## tetragonal ordered Sn<sub>0.5</sub>Ge<sub>0.5</sub>O<sub>2</sub> (space group No. 119), ε = +2.4% along [001], all other strain components zero
PBE+D3(BJ) results
calculated bandgap energy: 0.52 eV

## monoclinic InGa<sub>2</sub>AlSb<sub>4</sub> (space group No. 6)
LDA results
volume: 29.5 Å³ per atom

## rhombohedral TiWN<sub>2</sub> (space group No. 166), P = 1.5 GPa
r2SCAN+rVV10 results
density of states N(E) averaged over approximately E<sub>F</sub> ± 0.2 eV: 0.497 states/eV per atom
average Fermi velocity: 6.192 10⁵ m/s

## trigonal AuPdSn<sub>2</sub> (space group No. 162)
MACE-MPA-0 (machine-learned potential) results
volume: 22.2 Å³ per atom

## trigonal AgCuBr<sub>2</sub> (space group No. 156)
GFN1-xTB (tight binding) results
G<sub>VRH</sub>: 7.32 GPa
VRH Young's modulus: 20.76 GPa
elastic constant C<sub>11</sub>: 49.57 GPa
elastic constant C<sub>12</sub>: 35.10 GPa
elastic constant C<sub>13</sub>: 35.97 GPa

## trigonal Sr<sub>3</sub>ZrTi<sub>2</sub>O<sub>9</sub> (space group No. 164), uniaxially strained by +1.5% along [0001]
LDA results
volume: 12.3 Å³ per atom

## rhombohedral ordered Hf<sub>0.4</sub>Zr<sub>0.6</sub>N (space group No. 166)
PBE results
remark: without LO-TO splitting
highest optical phonon frequency at Γ: 507 cm-1

## trigonal ordered Hg<sub>0.5</sub>Zn<sub>0.5</sub>S (space group No. 156)
SevenNet-l3i5+D3(BJ) (machine-learned potential) results
formation energy from the elements: -0.50 eV per atom

## matlockite-type BaFBr, uniaxially strained by -2.4% along [110]
PBEsol results
average transverse strain: 0.811 %

## hexagonal YCo<sub>4</sub>B (space group No. 191), NSP calculation
r2SCAN results
remark: doubtful: it includes the strain energy of another functional's geometry
energy relative to the ferromagnetically initialized state: 199.6 meV per Co atom

## tetragonal Cu<sub>2</sub>PbTiO<sub>4</sub> (space group No. 119)
PBE results
lattice parameter a: 4.148 Å
c lattice constant: 12.28 Å
calculated density: 7.012 g/cm^3
mean nearest-neighbour (NN) spacing: 2.102 Å
shortest center-to-vertex distance in the O coordination polyhedron: 1.965 Å
longest O–neighbour distance in the first coordination sphere: 2.075 Å

## LiSbSe<sub>2</sub>, isolated sheet, both in-plane lattice constants changed by +2%
MACE-MPA-0+D3(BJ) (machine-learned potential) results
E(ε) − E(0): 6.027 meV per atom
mean in-plane 2D stress (positive = tensile): 2.385 N/m

## orthorhombic Sr<sub>2</sub>BiTaO<sub>6</sub> (space group No. 38)
PBEsol results
formation energy from the elements: -2.46 eV per atom

## monoclinic MgCd<sub>3</sub>Zn<sub>3</sub>O<sub>7</sub> (space group No. 8)
PBE0@PBE results
calculated E<sub>g</sub> (direct): 2.433 eV

## orthorhombic InFeNP (space group No. 25)
r2SCAN results
density of states N(E) averaged over approximately E<sub>F</sub> ± 0.2 eV: 0.439 states/eV per atom

## tetragonal TiHfCN (space group No. 123), (001) in-plane biaxial strain of -1%
PET-OMat-S (machine-learned potential) results
lowest ω<sub>opt</sub>(Γ) (< 0 if imaginary): 228.8 cm-1